First-principles data

1. LaSb2Sr2 (space group P-3m1, No. 164): r²SCAN+rVV10 reflectance (λ = 450 nm) 33 %, reflectance (λ = 550 nm) 40 %, reflectance (λ = 633 nm) 36 %, reflectance (λ = 650 nm) 35 %
2. PdPtScY (space group Amm2, No. 38): r²SCAN reflectance (λ = 450 nm) 45 %, reflectance (λ = 550 nm) 48 %, reflectance (λ = 633 nm) 52 %, reflectance (λ = 650 nm) 52 %
3. AuGeSr (space group P-6m2, No. 187): r²SCAN reflectance (λ = 450 nm) 53 %, reflectance (λ = 550 nm) 50 %, reflectance (λ = 633 nm) 51 %, reflectance (λ = 650 nm) 51 %
4. Cu3Se2 (space group P-421m): r²SCAN reflectance (λ = 450 nm) 25 %, reflectance (λ = 550 nm) 20 %, reflectance (λ = 633 nm) 18 %, reflectance (λ = 650 nm) 19 %
5. Pt3Yb5 (space group P63/mcm, No. 193): r²SCAN reflectance (λ = 450 nm) 58 %, reflectance (λ = 550 nm) 60 %, reflectance (λ = 633 nm) 56 %, reflectance (λ = 650 nm) 56 %
6. ThCr2Si2-type Co2Si2Sr (space group I4/mmm, No. 139): r²SCAN reflectance (λ = 450 nm) 40 %, reflectance (λ = 550 nm) 45 %, reflectance (λ = 633 nm) 43 %, reflectance (λ = 650 nm) 43 %
7. Al5CaRh (space group P4/mmm, No. 123): r²SCAN reflectance (λ = 450 nm) 53 %, reflectance (λ = 550 nm) 62 %, reflectance (λ = 633 nm) 63 %, reflectance (λ = 650 nm) 61 %
8. AlMo2Si3 (space group P4mm, No. 99): r²SCAN reflectance (λ = 450 nm) 46 %, reflectance (λ = 550 nm) 42 %, reflectance (λ = 633 nm) 40 %, reflectance (λ = 650 nm) 40 %
9. Ag2Li2Sb2Sr (space group R-3m, No. 166): r²SCAN reflectance (λ = 450 nm) 45 %, reflectance (λ = 550 nm) 44 %, reflectance (λ = 633 nm) 45 %, reflectance (λ = 650 nm) 46 %
10. InLa (space group P4/mmm, No. 123): r²SCAN reflectance (λ = 450 nm) 58 %, reflectance (λ = 550 nm) 60 %, reflectance (λ = 633 nm) 60 %, reflectance (λ = 650 nm) 60 %
11. Ca2Rh4ZnGa3 (space group P-4m2): r²SCAN reflectance (λ = 450 nm) 55 %, reflectance (λ = 550 nm) 58 %, reflectance (λ = 633 nm) 61 %, reflectance (λ = 650 nm) 62 %
12. Ir2Pt5Rh5 (space group C2/m, No. 12): r²SCAN reflectance (λ = 450 nm) 76 %, reflectance (λ = 550 nm) 79 %, reflectance (λ = 633 nm) 80 %, reflectance (λ = 650 nm) 81 %
13. Ir2SiSr2 (space group C2/c, No. 15): r²SCAN reflectance (λ = 450 nm) 44 %, reflectance (λ = 550 nm) 43 %, reflectance (λ = 633 nm) 44 %, reflectance (λ = 650 nm) 45 %
14. Pd5CuGe (space group C2/c): r²SCAN reflectance (λ = 450 nm) 57 %, reflectance (λ = 550 nm) 61 %, reflectance (λ = 633 nm) 63 %, reflectance (λ = 650 nm) 64 %
15. Sc2ZnS (space group Cmcm): r²SCAN reflectance (λ = 450 nm) 32 %, reflectance (λ = 550 nm) 48 %, reflectance (λ = 633 nm) 61 %, reflectance (λ = 650 nm) 62 %
16. BiHfPZr (space group P63mc, No. 186): r²SCAN reflectance (λ = 450 nm) 44 %, reflectance (λ = 550 nm) 46 %, reflectance (λ = 633 nm) 47 %, reflectance (λ = 650 nm) 47 %
17. FeV8 (space group I4/mmm, No. 139): r²SCAN reflectance (λ = 450 nm) 53 %, reflectance (λ = 550 nm) 56 %, reflectance (λ = 633 nm) 58 %, reflectance (λ = 650 nm) 59 %
18. CuAg2Au2Zn (space group Pmc21): r²SCAN reflectance (λ = 450 nm) 56 %, reflectance (λ = 550 nm) 77 %, reflectance (λ = 633 nm) 87 %, reflectance (λ = 650 nm) 88 %
19. CaPd3Pt2 (space group P6/mmm, No. 191): r²SCAN reflectance (λ = 450 nm) 60 %, reflectance (λ = 550 nm) 64 %, reflectance (λ = 633 nm) 66 %, reflectance (λ = 650 nm) 66 %
20. Pd4Sn4Sr3 (space group C2/m, No. 12): r²SCAN reflectance (λ = 450 nm) 46 %, reflectance (λ = 550 nm) 52 %, reflectance (λ = 633 nm) 58 %, reflectance (λ = 650 nm) 58 %
21. Ag8MgSn2 (space group Immm, No. 71): r²SCAN reflectance (λ = 450 nm) 65 %, reflectance (λ = 550 nm) 78 %, reflectance (λ = 633 nm) 82 %, reflectance (λ = 650 nm) 82 %
22. MoVW (space group Cm, No. 8): r²SCAN reflectance (λ = 450 nm) 58 %, reflectance (λ = 550 nm) 56 %, reflectance (λ = 633 nm) 58 %, reflectance (λ = 650 nm) 59 %
23. Ba2PdAu2 (space group C2/m): r²SCAN reflectance (λ = 450 nm) 34 %, reflectance (λ = 550 nm) 38 %, reflectance (λ = 633 nm) 43 %, reflectance (λ = 650 nm) 44 %
24. CaSn (space group Cmcm): r²SCAN reflectance (λ = 450 nm) 45 %, reflectance (λ = 550 nm) 49 %, reflectance (λ = 633 nm) 51 %, reflectance (λ = 650 nm) 51 %